DFT results

gaseous RhCp(NCMe), name: (acetonitrile)(cyclopentadienyl)rhodium | ωB97X-D3(BJ) | zero-point vibrational energy 3.560 eV
gaseous SiH3(Me-amd)⁻, doublet, anion of: (N,N'-dimethylacetamidinato)silane | ωB97X-D3(BJ) (remark: the ion is at best metastable) | zero-point vibrational energy 4.178 eV
gaseous SnCp(OH)⁺, doublet, cation of: (cyclopentadienyl)(hydroxo)tin | ωB97X-D3(BJ) | zero-point vibrational energy 2.555 eV
gaseous TaCl3I⁺, singlet, cation of: trichloroiodotantalum | ωB97X-D3(BJ) | zero-point vibrational energy 0.139 eV | lowest vibrational frequency in the harmonic approximation 94 cm⁻¹ | highest harmonic frequency ω_max 476 cm⁻¹
gaseous Mo(NtBu)Br⁻, triplet, anion of: bromo(tert-butylimido)molybdenum | ωB97X-D3(BJ) | zero-point vibrational energy 3.457 eV
gaseous SeHCl⁺, doublet, cation of: chlorohydridoselenium | ωB97X-D3(BJ) | zero-point vibrational energy 0.234 eV
gaseous InMeBr2, name: dibromo(methyl)indium | ωB97X-D3(BJ) | zero-point vibrational energy 1.022 eV | lowest vibrational frequency in the harmonic approximation 40 cm⁻¹ | highest harmonic frequency ω_max 3192 cm⁻¹
gaseous SbBr2⁺, singlet, cation of: antimony dibromide | ωB97X-D3(BJ) | zero-point vibrational energy 0.046 eV
gaseous HfCp2Me⁻, singlet, anion of: bis(cyclopentadienyl)(methyl)hafnium | ωB97X-D3(BJ) (remark: more diffuse functions might bind the anion more) | zero-point vibrational energy 5.435 eV
gaseous HNO⁺, doublet, cation of: nitroxyl | ωB97X-D3(BJ) | zero-point vibrational energy 0.375 eV
gaseous MoCp2F2, name: bis(cyclopentadienyl)difluoromolybdenum | ωB97X-D3(BJ) | zero-point vibrational energy 4.818 eV
gaseous CHClBr, name: bromochloromethyl radical | ωB97X-D3(BJ) | zero-point vibrational energy 0.416 eV
gaseous BFCl2, name: dichlorofluoroborane | ωB97X-D3(BJ) | zero-point vibrational energy 0.253 eV
gaseous Zn(SiCl3)Cl⁻, doublet, anion of: chloro(trichlorosilyl)zinc | ωB97X-D3(BJ) | zero-point vibrational energy 0.172 eV | lowest vibrational frequency in the harmonic approximation 13 cm⁻¹ | highest harmonic frequency ω_max 509 cm⁻¹
gaseous HfF2Cl2, name: dichlorodifluorohafnium | ωB97X-D3(BJ) | zero-point vibrational energy 0.174 eV | lowest vibrational frequency in the harmonic approximation 98 cm⁻¹ | highest harmonic frequency ω_max 670 cm⁻¹
gaseous TMDSO, name: 1,1,3,3-tetramethyldisiloxane | ωB97X-D3(BJ) | zero-point vibrational energy 4.659 eV